DFT results

1. methylated amorphous SiO$_2$ with 2.8 Si-CH$_3$/nm² and 1.4 OH/nm² (model of SiOCH), N,N-dimethylaniline adsorbed, A = 1.45 nm², P = 10 Pa: transition-state theory on rev-vdW-DF2//r2SCAN+rVV10 (remark: not checked against measurements; one patch of a glass that a learned potential made; the slab may have a lower form) log10 of the equilibrium fractional coverage by the intact molecule at 250 °C, ignoring reactions -6.9
2. bare W(110) surface, tetrakis(ethylmethylamido)hafnium adsorbed on a full inhibitor layer of aniline (bound by aniline → C6H6N* + ½ H2; 2.0 per nm²), less one molecule per cell,, A = 1.48 nm², P = 10 Pa: transition-state theory on optB88-vdW//r2SCAN+rVV10 (remark: not checked against measurements; with estimated vibrations) log10 of the equilibrium fractional coverage by the intact molecule at 250 °C, ignoring reactions -3.6